Computed values

Crystal, Space group, Case, Method, Remark, Result
GaInO3, R3c, "(11-20) surface, 7.9 Å film", DFT-r2SCAN, -, EA 5.23 eV
Ga2AlSb3, P3m1, "(11-20) surface, 8.6 Å film", DFT-PBE, -, EA 4.00 eV
NiCu3, R-3m, "(11-20) surface, 5.0 Å film", MEAM (force field), -, specific surface energy 1.51 J/m²
ordered Cd0.25Mg0.5Zn0.25Se, P-42m, -, WC, doubtful: it includes the strain energy of another functional's geometry, alloy formation enthalpy from the P-43m parent compounds CdZn3Se4 and CdMg3Se4 6.468 meV atom⁻¹